r2SCAN gives AlAs (F$\bar{4}$3m) (under uniaxial tension along [221], all other stress components relaxed) a length of the most stretched Al–As bond at 12.5% tensile strain of 2.649 angstrom, a length of the most stretched Al–As bond at 15% tensile strain of 2.701 angstrom, a length of the most stretched Al–As bond at 17.5% tensile strain of 2.760 angstrom, a length of the most stretched Al–As bond at 20% tensile strain of 2.838 angstrom and a length of the most stretched Al–As bond at 22.5% tensile strain of 2.937 angstrom.